Calculated properties

Formula; Symmetry; System; Functional; Remark; Result
Pb2SbTe2Se; Pm; -; HSE; doubtful: it includes the strain energy of another functional's geometry; heat of formation -0.17 eV atom⁻¹
MnRu2Zn; R-3m, no. 166; -; r²SCAN; -; "N(E) within ~0.4 eV of EF 0.864 states/eV per atom; max. atomic spin moment ms 3.076 Bohr magnetons"
CuAlTe2; I-42d; -0.8% uniaxial strain along [100]; GGA-PBEsol; -; me* 0.10 mₑ
ZnCd3TeSe3; R3m, no. 160; -; TASK; -; calculated smallest direct gap 1.897 eV